DFT results

r2SCAN meta-GGA run on a-In–Ga–Zn–O with cation ratio In:Ga:Zn = 2:1:2, O atom (bonded to 3 In; 3.49 Å from the defect) at an O vacancy holding two H (charge +2; as one H on metal and a hydroxyl; the missing O was bonded to 1 In, 1 Ga and 2 Zn; nearest metals Zn at 1.8 Å, Zn at 2.0 Å, Ga at 2.2 Å, In at 2.9 Å and Zn at 3.3 Å) (remark: not checked against measurements; a learned potential made the glass; without the cell's charged background, about 0.2 eV higher per unit of positive charge; with the core hole its sign may differ) finished: O 1s XPS binding energy shift (initial-state approximation) referenced to the mean of all O sites in the defect-free film = -0.32 eV, initial-state O 1s core-level binding energy shift relative to the same atom in the defect-free structure = -0.01 eV
transition-state theory on RPBE//r²SCAN+rVV10 run on amorphous SiO2 surface with an OH density of 4.1 nm⁻², reaction O-H* + SiH3(NMe2) → O-SiH3* + HNMe2 (first ligand exchange), 1.45 nm² slab cell (remark: r2SCAN+rVV10 missed its lab check on barriers; a lower path may exist; one patch of a glass that a learned potential made; the products lie above the transition state) finished: log10 of the gas-surface reaction rate in s⁻¹ per free site at a reactant gas pressure of 1 Torr and 300 °C = -1.8, log10 of the gas-surface reaction rate in s⁻¹ per free site at a reactant gas pressure of 1 Torr and 400 °C = -1.6, log10 k_ads→TS (k in s⁻¹) at 100 °C = 8.3, log10 k_ads→TS (k in s⁻¹) at 200 °C = 9.0
PBEsol on HSE06 geometries run on ZnO, Cu_Zn-V_Zn pair, charge 0, spin 3/2, about C1 symmetry, nucleus: Cu with 4 O at 1.82 to 1.94 Å, part of the defect and with the most spin (remark: transition-metal guests' couplings missed their lab check; another electronic state than HSE06's; sensitive to the k-mesh; rough, as it's sensitive to the k-mesh; the orbital term is left out, and may be large) finished: ⁶³Cu anisotropic HFCC T with A∥ = A_iso + 2T = 31.3 MHz
PBEsol + Landauer transport run on the bcc Mo(110) / 7.1 F atoms per nm² / bcc Mo(110) junction, listed from the bottom up, close-packed rows parallel (remark: the same calculation in r2SCAN missed its lab check on sharp joins of pure metals; an idealized interface) finished: RA = 0.710 fΩ m², average probability of electron reflection = 45.9 %, Landauer conductance per unit cross-sectional area = 0.6460 ×10¹⁵ S/m²
rev-vdW-DF2//r²SCAN+rVV10 run on CF2 adsorbate on the (110) face of fluorinated rutile SnO2, 4.7 terminal F/nm² and 4.7 bridging F/nm², coverage 0.78 per nm², reacted: CF4 (with F2 from the surface, unbound) (remark: not checked against measurements; electrons probably enter the slab's conduction band, so it's sensitive to the cell and method; depends on the slab's thickness; other products may be lower) finished: reactive adsorption energy relative to the gas-phase molecule (negative = exothermic) = -1.77 eV
ωB97M-V/SMD//B3LYP-D4 with no outer waters run on aqueous [Mn(NH3)2(OH)(H2O)2]⁺, trigonal bipyramidal, sextet finished: Mn–NH3 Wiberg bond index = 0.21, WBI of the Mn–O(hydroxide) bond = 0.35, Mn–OH2 Wiberg bond index = 0.12
optB88-vdW//r²SCAN+rVV10 run on amorphous Al2O3 with 7.2 OH per nm², reaction O-H* + MoO2Cl2 → O-MoO2Cl* + HCl at a full inhibitor layer of butyl(dimethylamino)dimethylsilane (bound by SiMe2(nBu)(NMe2) + H* → SiC6H15* + C2H7N; 2.7 per nm²), 1.11 nm² cell (remark: not checked against measurements; one patch of a glass that a learned potential made; the slab has a lower form) finished: TS energy relative to separated reactants = 1.26 eV, activation barrier from the adsorbed state = 1.83 eV, energy of the adsorbed products relative to the separated reactants = 1.02 eV, net reaction energy with reactants and products at infinite separation = 0.80 eV
CCSD(T)//PBE0-D3(BJ) run on the gas-phase reaction Al(NEtMe)3 → Al(NHMe)(NEtMe)2 + C2H4 (remark: not checked against measurements) finished: 298 K reaction enthalpy = 72.8 kJ mol⁻¹
PBEsol + Boltzmann transport with a constant relaxation time run on Ag4Sc (I4/m, No. 87), cell and coordinates from the r²SCAN meta-GGA (remark: the same calculation in r2SCAN missed its lab check on Hall coefficients for a constant mean free path; a component's sign depends on the scattering that is assumed) finished: weak-field ordinary Hall coefficient at 295 K with the magnetic field along the a axis = 0.458 ×10⁻¹⁰ m³/C, low-field ordinary RH (295 K, H ∥ c) = -0.975 ×10⁻¹⁰ m³/C, directional mean of the ordinary Hall coefficient for ωcτ ≪ 1 at 295 K (RH < 0 for electrons) = -0.020 ×10⁻¹⁰ m³/C
rev-vdW-DF2 run on bare (111)-oriented copper surface, ordered monolayer of the phosphonic acid C12H11O3P (R-PO(OH)2 → RPO3H* + ½ H2, R = biphenyl-4-yl), areal density 4.55 nm⁻², 2-molecule supercell (remark: not checked against measurements) finished: monolayer formation energy per molecule from the uncoated substrate and the vapor (negative values favorable) = -1.86 eV, area-normalized reaction energy with respect to the uncoated substrate and the vapor (negative values favorable) = -8.5 eV/nm², bare-substrate work function = 5.07 eV
harmonic transition-state theory on r²SCAN+rVV10//rev-vdW-DF2 run on reaction MoF5* + SiCl3* → MoF4* + SiCl3F* on Si-terminated hexagonal MoSi2(10-11) (remark: the same calculation in rev-vdW-DF2 missed its lab check on barriers; the surface itself rearranges; further bonds break past the saddle) finished: log10 of the site-normalized forward rate constant in s⁻¹ at unit coverages, 200 °C = -3.8, log10 of the site-normalized forward rate constant in s⁻¹ at unit coverages, 300 °C = -0.7, log10 of the site-normalized forward rate constant in s⁻¹ at unit coverages, 400 °C = 1.4, log10 of the backward rate constant in site⁻¹ s⁻¹ at 300 °C and unit coverages = -2.5
HSE06 hybrid DFT run on In-substituted wurtzite AlN (8.33% cation-site substitution), zero stress, single Al44In4N48 SQS, monodomain state (remark: not checked against measurements) finished: piezoelectric constant e33 = 1.45 C/m2, piezoelectric constant e31 = -0.60 C/m2, piezoelectric constant e15 = -0.34 C/m2, clamped-film piezoelectric coefficient e31,f = -1.02 C/m2
ωB97M-V//ωB97X-D3(BJ) run on gaseous MoOCl(NH2), name: amidochlorooxomolybdenum (remark: a ground state's spin is unsure) finished: Mo 4d component of the MO emptied upon vertical ionization = 60 %, N 2p component of the MO emptied upon vertical ionization = 20 %, Cl 3p component of the MO emptied upon vertical ionization = 12 %, RMS radius of the orbital vacated by vertical ionization = 1.6 angstrom
PBE0-D3(BJ)/SMD//B3LYP-D4 run on cleavage of the Si–C bond in Si(CH3)3-CH3, a molecular model of low-k organosilicate glass, by the F⁻ ion in water, extra explicit H2O: 3, etchant: 1 mol/L, pathway: direct, no adduct (remark: this method missed its lab check; B3LYP-D4 and ωB97M-V disagree, so the saddle may be misplaced) finished: Gibbs energy of activation at 25 °C taken as the largest increase from the reactants or any preceding minimum = 202.5 kJ mol⁻¹, log₁₀(k_TST/s⁻¹) per bond (25 °C, [etchant] = 1 M) = -22.7
r²SCAN+rVV10 run on amorphous InGaZnO4 with 6.9 OH per nm², reaction O-[C3H9Si]* + HfCl4 → O-HfCl3* + [C3H9Si]Cl at a full inhibitor layer of (dimethylamino)trimethylsilane (bound by SiMe3(NMe2) + H* → SiC3H9* + C2H7N; 3.4 per nm²), less one molecule per cell,, 1.16 nm² cell (remark: not checked against measurements; one patch of a glass that a learned potential made; the slab has a lower form) finished: TS energy relative to separated reactants = 0.50 eV, activation barrier from the adsorbed state = 1.01 eV, energy of the adsorbed products relative to the separated reactants = -1.02 eV
PBEsol ΔSCF on r²SCAN+rVV10 geometries run on bare Ru(0001), surface Ru atom (bonded to 9 Ru, and to O of the adsorbate; level with the adsorbate-free surface's top heavy atom; one of 2 alike) beside intact adsorbed benzaldehyde, coverage 0.99 per nm² (remark: its lab check passed, but had no case like this) finished: binding energy Eb of the ruthenium 3d5/2 level with respect to the Fermi energy after calibration to one experimental line = 279.72 eV, Ru 3d5/2 BE shift from the substrate signal = -0.28 eV